Formula; Symmetry; Case; Functional; Remark; Result; experimental value
trigonal Pb2Sn4S3Se3; P-3m1, trigonal; substitutional chlorine impurity at the selenium site (next to 6 Sn), 1 in 9; SOGGA11; -; calculated highest occupied to lowest unoccupied eigenvalue gap 0.000 eV; -
FeCo2Ni2; I4mm; -; PBEsol+DMFT; -; "largest local d moment surviving at long times in the paramagnet 1.881 μB; maximum equal-time d-shell moment 2.430 μB"; -
AsNO; Cc; -; PBEsol; -; bulk elastic modulus 39 GPa; -
monoclinic Re3S3Se2Te; Cm, monoclinic; -; r2SCAN+rVV10; -; density of states N(E) averaged over approximately EF ± 0.4 eV 0.353 states/eV per atom; -
WPd2Ag; P4/mmm; (110) surface, 7.9 Å film; HSE12s; doubtful: it includes the strain energy of another functional's geometry; E_surf 1.7 J/m2; -
triclinic MgCd6HgTe8; P1, triclinic; neutral mercury interstitial, 32-atom cell, from the pure elements; optB86b-vdW; doubtful: it includes the strain energy of another functional's geometry; defect formation energy 1.1 eV; -
tetragonal MgZn2SSe2(100) slab; I-4m2, tetragonal; 6.0 Å film; HSE06; -; calculated Eg (direct) 3.157 eV; -
MgRh4Se8; F-43m; (001) surface, 5.2 Å film; PBEsol; -; E_surf 0.4 J/m2; -
trigonal Mg3CdCu6Si2; P3m1, trigonal; -; PBEsol; doubtful; density of states N(E) averaged over approximately EF ± 0.4 eV 0.221 states/eV per atom; -
cubic TaFe4Zn; F-43m, cubic; substitutional scandium impurity at the tantalum site, 1 in 4; r²SCAN; -; ΔE_sub 0.0 eV; -
CaMg8Pd4; C2/m; Ag substituting for Pd, 1 in 8; PET-MAD-S 1.6 (machine-learned potential); -; ΔE_sub 1.0 eV; -
V4WRu; -; thin (110)-oriented layer, about 8 Å thick, with Rh for the outermost Ru; r²SCAN; -; "density of states N(E) averaged over approximately EF ± 0.2 eV 0.804 states/eV per atom; spin polarisation of the electronic states near the Fermi level -7.44 %; largest local spin magnetic moment μ_spin 1.209 μB"; -
cubic Nb3Au; Pm-3n, cubic; substitutional arsenic impurity at the niobium site, 1 in 24; HISS; -; density of states N(E) averaged over approximately EF ± 0.4 eV 0.747 states/eV per atom; -
monoclinic Na5AuBr4; C2/m, monoclinic; -; PBEsol; -; hole effective mass (harmonic mean over directions) 1.380 m_0; -
monoclinic Au6Ag2Zn3; C2/m, monoclinic; substitutional mercury impurity at the silver site, 1 in 6; r²SCAN; -; density of states N(E) averaged over approximately EF ± 0.4 eV 0.238 states/eV per atom; -
rhombohedral Pd2NiSn4; R-3m, rhombohedral; -; r²SCAN; -; mean atomic volume 20 Å³ per atom; -
monoclinic ordered Hg0.25Zn0.75S; Pm, monoclinic; neutral sulfur interstitial, 32-atom cell; PBEsol; -; "calculated widest band gap in the vicinity of the Fermi level 0.981 eV; calculated highest occupied to lowest unoccupied eigenvalue gap 0.981 eV"; -
Co4Ni3Pt2Cu; Cm; -; r²SCAN; -; magnetization M 1.1 Bohr magnetons per atom; -
VCr; Imma; (110) surface, 7.0 Å film; PBEsol; -; electron work function 4.1 eV; -
monoclinic Rb2ZnAsH; P21/m, monoclinic; substitutional aluminum impurity at the zinc site, 1 in 6; PBE0; -; "calculated widest band gap in the vicinity of the Fermi level 1.753 eV; calculated highest occupied to lowest unoccupied eigenvalue gap 1.753 eV; net spin magnetisation per cell 1 μB; largest local spin magnetic moment μ_spin 0.123 μB"; -
trigonal Cr4VTe8; P-3m1, trigonal; substitutional bromine impurity at the tellurium site (4-fold site), 1 in 16; PBEsol; -; ΔE_sub -0.3 eV; -
CrVO4-type indium(III) phosphate; -; substitutional thallium impurity at the indium site, 1 in 6; r2SCAN-L; -; "calculated widest band gap in the vicinity of the Fermi level 2.303 eV; calculated highest occupied to lowest unoccupied eigenvalue gap 2.303 eV"; undoped InPO4 (orthorhombic, Cmcm): band gap 4.5 eV
tetragonal Cs2SnCl4Br2; I4/mmm, tetragonal; -; PET-MAD-S 1.6 (machine-learned potential); -; lowest optical phonon frequency at Γ (imaginary shown as negative) 37.26 cm^-1; -
Hf4Pd; I4/mmm; Zr substituting for Hf (13-fold site), 1 in 20; r²SCAN; -; ΔE_sub 0.0 eV; -
rhombohedral Cd3Hg2S2Te3(11-20) slab; R3m, rhombohedral; 4.4 Å film; r²SCAN; -; valence band maximum below the vacuum level 5.6 eV; -
rhombohedral SrMg2Ag2Sn2; R-3m, rhombohedral; -; HISS; -; density of states N(E) averaged over approximately EF ± 0.4 eV 0.199 states/eV per atom; -
monoclinic In2AlAs2Sb(010) slab; Cm, monoclinic; 6.5 Å film; r²SCAN; -; conduction band minimum below the vacuum level 4.5 eV; -
Pt4Pd3Ni; C2/m; neutral Ni-on-Pt antisite (next to 1 Ni, 7 Pd and 4 Pt), 32-atom cell; PBEsol; -; "density of states N(E) averaged over approximately EF ± 0.4 eV 1.545 states/eV per atom; spin polarisation of the electronic states near the Fermi level -20.06 %; net spin magnetisation per cell 8.373 μB; largest local spin magnetic moment μ_spin 0.805 μB"; -
orthorhombic MgMn4ZnSe6; Amm2, orthorhombic; -; r²SCAN; doubtful: the cell and its end members may not have kept one structure; ΔH_mix relative to MgMn5Se6 (P-62m) and MgZn5Se6 (P-62m) 0.977 meV atom⁻¹; -
trigonal Sr2Ag2PBi; P3m1, trigonal; neutral silver-on-bismuth antisite defect, 24-atom cell, from the pure elements; r²SCAN; -; defect formation energy 1.8 eV; -
MnCoB2; Pmc21; (010) surface, 4.0 Å film; PBEsol; -; magnetization M 1.0 Bohr magnetons per atom; -
monoclinic Rb2TiBr4I2; C2/m, monoclinic; -; HSE06; -; calculated energy band gap 2.3 eV; -